Computed values

With DFT-r2SCAN, we obtain for CdO3Zr (R3c, No. 161) a formation energy of -2.71 eV/atom.
With DFT-HSE06, we obtain for OsS2 (Pnnm, No. 58) a calculated least direct gap of 1.13 eV.
With DFT-r2SCAN, we obtain for HgMg3 (P6_3/mmc, No. 194) a density of 5.50 g/cm³, an energy above competing phases of 5 meV/atom, a cohesive energy of 1.56 eV/atom and a states at Fermi level of 0.30 per eV per atom.
Calculations on AuPdSc2 (Fm-3m, No. 225) with DFT-r2SCAN yield a share of sunlight that a flat surface absorbs of 38 %, a plasmonic quality −ε1/ε2 at 633 nm of 0.90, a reflectance at 633 nm of 57 %, a transmittance of daylight through a film 10 nm thick of 65 %, a contrast of the reflectance between polarisations at 633 nm of 0 points and a ratio of the second-greatest to the greatest of the three principal plasma energies of 1.
With r2SCAN+rVV10, we obtain for Cl6Eu2Sn (P-3m1, No. 164) a volume of 27.2 Å³/atom.
With DFT-r2SCAN, we obtain for CuLu3S7Si (P6_3, No. 173) a magnetic moment of 0.00 μB/atom.
With DFT-r2SCAN, we obtain for Al2B2CuMo2 (Cmmm, No. 65) a shear modulus of 109 GPa and a Young's modulus of 278 GPa.
Calculations on Se4SnSr3 (R3m, No. 160) with r2SCAN+rVV10 yield a density of 4.81 g/cm³, an energy above competing phases of 4 meV/atom and a cohesive energy of 4.42 eV/atom.